PBEsol ΔSCF on r2SCAN+rVV10 geometries predicts that a surface Ru atom (bonded to 2 O and 9 Ru, and to Ti of the adsorbate; 1.3 Å below the adsorbate-free surface's top heavy atom) beside the adsorbed product of the step TiCl4 → TiCl3* + Cl* on Ru(0001), with a quarter layer of O in hcp hollows (2×2) (coverage 0.99 per nm²) (remark: its lab check passed, but had no case like this; the product may have lower forms) has a Ru 3d5/2 core-electron binding energy (CEBE) from E_F on a scale anchored to one measured line of 280.00 eV and a Ru 3d5/2 core-level shift with respect to the substrate line of 0.01 eV.